Formula  Space group  System  Method  Remark  Result
rhombohedral InGaAsP  R3m, rhombohedral  hafnium dopant on a gallium site (Hf_Ga)  a hydrogen-like model (on r²SCAN+rVV10's band mass)  a hydrogen-like estimate  HSE06 ionization energy of the deepest defect level, measured from the nearer band edge 0.01 eV; ionisation energy of the Hf donor (E_CBM − E_D) from HSE06 0.01 eV
monoclinic Pb8Zr5Ti3O24  Pm, monoclinic  interstitial aluminum atom (Al_i)  the study of a defect in HSE06 (with r²SCAN's lattice and size correction)  -  HSE06 ionization energy of the deepest defect level, measured from the nearer band edge 0.85 eV